Calculations on H6Na2Pt [Fm-3m] with DFT-r2SCAN yield a cohesion energy calculated with SO coupling of 2.81 eV/atom. Calculations on Na2O7W2 [Cmc2_1] with DFT-r2SCAN yield a cohesion energy calculated with SO coupling of 5.70 eV/atom. Calculations on Li3O8PtRh3 [R-3m] with DFT-r2SCAN yield a cohesion energy calculated with SO coupling of 4.49 eV/atom. With DFT-r2SCAN, we obtain for RbTaB2O6 [Pmn21] a cohesion energy calculated with SO coupling of 6.55 eV/atom. With DFT-r2SCAN, we obtain for Zn2HfF8 [C2/m] a cohesion energy calculated with SO coupling of 4.65 eV/atom. With DFT-r2SCAN, we obtain for F6Li2O3Ta2 [P3_121] a cohesion energy calculated with SO coupling of 5.79 eV/atom. Calculations on C6H18O6OsP3S6 [C2/c] with r2SCAN+rVV10 yield a cohesion energy calculated with SO coupling of 4.07 eV/atom. Calculations on YTa3O9 [P21/m] with DFT-r2SCAN yield a cohesion energy calculated with SO coupling of 7.32 eV/atom. With DFT-r2SCAN, we obtain for Ca3N8ScTa3 [R-3m] a cohesion energy calculated with SO coupling of 6.19 eV/atom. With DFT-r2SCAN, we obtain for IrNa6O6 [R-3] a cohesion energy calculated with SO coupling of 3.75 eV/atom. Calculations on C28H38Cl2Cu2N2P2PtS2 [P-1] with r2SCAN+rVV10 yield a cohesion energy calculated with SO coupling of 4.54 eV/atom. With r2SCAN+rVV10, we obtain for C8H16Cl2N2OPtS [P-1] a cohesion energy calculated with SO coupling of 4.19 eV/atom.